LaRh2ZnSi (P4/nmm, #129) was studied in r2SCAN meta-GGA, where its nearest neighbours (Rh–Si) equals 2.40 Å, its nearest neighbours (Rh–Zn) equals 2.61 Å and its nearest neighbours (La–Rh) equals 3.07 Å. HfZr2Zn (P4/mmm, #123) was studied in r2SCAN meta-GGA, where its states at Fermi level with spin-orbit coupling equals 1.02 per eV per atom and its cohesive energy with spin-orbit coupling equals 4.81 eV/atom. Ta4GeP (P4/mcc, #124) was studied in r2SCAN meta-GGA, where its states at the Fermi level per eV per atom of its element (Ta 5d) equals 0.67, its states at the Fermi level per eV per atom of its element (Ge 4s) equals 0.008, its states at the Fermi level per eV per atom of its element (Ge 4p) equals 0.11 and its states at the Fermi level per eV per atom of its element (P 3p) equals 0.064. Mn9TiO20 (C2/m) was studied in r2SCAN+U, where its net moment equals 0.9 μB per atom. Within r2SCAN meta-GGA, BaIr2Ge2 (Fddd, #70) is found to have an energy of formation of -0.7 eV per atom. ZnIn6Sn2 (C2/m, #12) was studied in r2SCAN meta-GGA, where its width of hyperbolic range equals 0.00 eV and its mean interband ε2 from 800 to 2500 nm equals 102. Within r2SCAN meta-GGA, V3C2P (P63/mmc, #194) is found to have a field gradient Vzz (C) of 0.49 ×10²¹ V/m², a field gradient's asymmetry (C) of 0.00, a field gradient Vzz (P) of -3.98 ×10²¹ V/m² and a field gradient's asymmetry (P) of 0.00. YAu2Al3 (C2/m, #12) was studied in r2SCAN meta-GGA, where its mean Bader basin volume (Y) equals 16.3 Å³, its mean Bader basin volume (Au) equals 34.2 Å³ and its mean Bader basin volume (Al) equals 9.6 Å³. Within r2SCAN+rVV10, La5MgTe8 (I-4, #82) is found to have a mean Bader charge (La) of 1.66 e, a mean Bader charge (Mg) of 1.61 e and a mean Bader charge (Te) of -1.24 e. Within r2SCAN meta-GGA, K2Li(SCN)3 (Pna21, #33) is found to have a field gradient Vzz (Li) of 0.155 ×10²¹ V/m², a field gradient's asymmetry (Li) of 0.29, a quadrupole coupling size (Li) of 0.150 MHz and a highest NQR line (Li) of 0.076 MHz. NbAuGa (P21/m, #11) was studied in r2SCAN meta-GGA, where its reflectance (450 nm) equals 51 %, its reflectance (550 nm) equals 53 %, its reflectance (633 nm) equals 54 % and its reflectance (650 nm) equals 54 %. Within r2SCAN meta-GGA, Sc4Pd5Al (P4/mmm) is found to have an absorption of a small sphere in water (400 to 700 nm) of 30 μm²/μm³ and an absorption of a small sphere in water (700 to 1350 nm) of 6.6 μm²/μm³. Cs2TeF6 (P63mc, #186) was studied in r2SCAN meta-GGA, where its electron mass (in the ab plane) equals 1.7 m_e and its electron mass (along c) equals 1.2 m_e. Ag3SiCl2F6 (C2/m, #12) was studied in HSE06 hybrid DFT, where its sizes of the largest moments within atomic spheres (Ag) equals 0.41 μB and its sizes of the largest moments within atomic spheres (Cl) equals 0.13 μB. TbCo4B (P6/mmm, #191) was studied in r2SCAN meta-GGA, where its energy of formation equals -0.2 eV per atom. Ca2LaCu2Zn2Si4 (Immm, #71) was studied in r2SCAN meta-GGA, where its volume equals 19 Å³ per atom.